Computed values

- ordered Ge0.75Si0.25 [P63mc], V_Ge (q = 0) center (next to 1 Ge and 3 Si), 32-atom cell, Ge-rich: PBE (remark: doubtful) defect formation energy 2.86 eV
- Pt2S2SeTe [Pm], neutral Te interstitial, 24-atom cell, from the pure elements: r²SCAN (remark: doubtful: it includes the strain energy of another functional's geometry) defect formation energy 3.11 eV
- CuAu-I ordered In0.5Ga0.5As [P-4m2], V_Ga (q = 0) center, 32-atom cell, from the pure elements: PBE (remark: doubtful: it includes the strain energy of another functional's geometry) defect formation energy 2.56 eV
- Sn3CGe2 [P3m1], V_Ge (q = 0) center (site 2 of 2), 24-atom cell, from the pure elements: vdW-DF-C09 (remark: doubtful: it includes the strain energy of another functional's geometry) defect formation energy 0.27 eV
- LiScCoH5 [P4/nmm], Co_Li (q = 0) center, 32-atom cell, from the pure elements: revPBE (remark: doubtful: it includes the strain energy of another functional's geometry) defect formation energy 2.74 eV
- InYAl2N4 [P-42m], neutral Y vacancy, 32-atom cell, from the pure elements: PET-OMat-S (machine-learned potential) defect formation energy 7.83 eV
- MoN [P63/mmc], neutral O interstitial, 32-atom cell, Mo-rich: PBE defect formation energy 2.99 eV
- 1T-TiSe2, Se_i (q = 0) center, 27-atom cell, Ti-rich: PET-OMat-S (machine-learned potential) (remark: doubtful: it includes the strain energy of another functional's geometry) defect formation energy 4.64 eV
- Ge2STe [Pm], neutral Ge-on-Te antisite, 32-atom cell, from the pure elements: LDA (remark: doubtful) defect formation energy 1.02 eV
- NaAg2 [Fd-3m], N_i (q = 0) center, 24-atom cell, Na-rich: LDA (remark: doubtful: it includes the strain energy of another functional's geometry) defect formation energy 2.16 eV
- ZrTe2 [P-3m1], Te_i (q = 0) center, 27-atom cell, Te-rich: LDA defect formation energy 3.21 eV
- SrRh2 [Fd-3m], V_Sr (q = 0) center, 24-atom cell, Sr-rich: r²SCAN+rVV10 (remark: doubtful: it includes the strain energy of another functional's geometry) defect formation energy 3.17 eV
- PtAu [P4/mmm], V_Pt (q = 0) center, 32-atom cell, Pt-rich: PBE (remark: doubtful: it includes the strain energy of another functional's geometry) defect formation energy 0.18 eV
- Li2MgMn3O8 [R-3m], Mg_Mn (q = 0) center, 56-atom cell, from the pure elements: r²SCAN (remark: doubtful: it includes the strain energy of another functional's geometry) defect formation energy 2.42 eV
- IrMoO5 [Amm2], V_Mo (q = 0) center, under +1.2% of biaxial strain in the (001) plane (on the ordered crystal's own axes), 28-atom cell, from the pure elements: PBE (remark: doubtful: it includes the strain energy of another functional's geometry) defect formation energy 8.05 eV
- SnSi5Ge6 [Pm], O_i (q = 0) center, 24-atom cell, from the pure elements: PBE (remark: doubtful) defect formation energy -2.19 eV
- In2Ga2AlP5 [Cm], V_P (q = 0) center (next to 1 Al, 2 Ga and 1 In), 30-atom cell, from the pure elements: MACE-MPA-0 (machine-learned potential) defect formation energy 2.61 eV
- TaNbW2S8 [Imm2], V_W (q = 0) center, 24-atom cell, from the pure elements: r²SCAN (remark: doubtful: it includes the strain energy of another functional's geometry) defect formation energy 6.04 eV
- ordered In0.5Ga0.5Sb [P3m1], Ga_In (q = 0) center (site 2 of 3), 36-atom cell, from the pure elements: PBE (remark: doubtful: it includes the strain energy of another functional's geometry) defect formation energy -0.44 eV
- ordered Ta0.5Nb0.5N [Pmm2], V_Nb (q = 0) center, 32-atom cell, from the pure elements: MACE-MPA-0 (machine-learned potential) defect formation energy 2.19 eV
- Ag2BiO3 [Pc], V_Bi (q = 0) center (site 2 of 2), 24-atom cell, from the pure elements: PBEsol defect formation energy 4.88 eV
- ordered Ga0.5Al0.5P [P-4m2], Al_Ga (q = 0) center, 32-atom cell, from the pure elements: SevenNet-l3i5+D3(BJ) (machine-learned potential) defect formation energy -0.38 eV
- Co2Ni3Si10 [C2/m], V_Co (q = 0) center, 45-atom cell, from the pure elements: LDA (remark: doubtful: it includes the strain energy of another functional's geometry) defect formation energy 3.18 eV
- HfSi3O8 [C2], V_O (q = 0) center (site 2 of 4), 24-atom cell, from the pure elements: PBEsol defect formation energy 5.46 eV